## Y3AuZn8 (space group #160)
r2SCAN results
worst-axis ρ0λ: 26.5 ×10⁻¹⁶ Ω m²

## K3BiOs2O9 (space group P-3m1)
r2SCAN results
worst-axis ρ0λ: 449 ×10⁻¹⁶ Ω m²

## Ba3Ag8Zn3 (space group #71)
r2SCAN results
worst-axis ρ0λ: 32.3 ×10⁻¹⁶ Ω m²

## Ba6RhAg2Au (space group #14)
r2SCAN results
worst-axis ρ0λ: 65.8 ×10⁻¹⁶ Ω m²

## Ca3LaMg4 (space group #123)
r2SCAN results
worst-axis ρ0λ: 23.3 ×10⁻¹⁶ Ω m²
spin polarization of the current: -6 %

## La3Ni2Si2 (space group #71)
r2SCAN results
worst-axis ρ0λ: 43.8 ×10⁻¹⁶ Ω m²

## LaMnGa3 (space group I-4m2)
r2SCAN results
worst-axis ρ0λ: 22.2 ×10⁻¹⁶ Ω m²
spin polarization of the current: 20 %

## Y2FeNi (space group #38)
r2SCAN results
worst-axis ρ0λ: 94.2 ×10⁻¹⁶ Ω m²